Simulation summary

| compound | functional | remark | 0 K thermochemical threshold energy [eV] |
|---|---|---|---|
| the gas-phase dissociative electron attachment e⁻ + RuCl(NH2) → RuCl⁻ + NH2 | ωB97M-V//ωB97X-D3(BJ) | not checked against measurements | 1.67 |
| gas-phase DI channel e⁻ + FeCl(CO)₂ → 2e⁻ + Fe(CO)₂⁺ + Cl | CCSD(T)//ωB97X-D3(BJ) | not checked against measurements; a ground state's spin is unsure | 10.64 |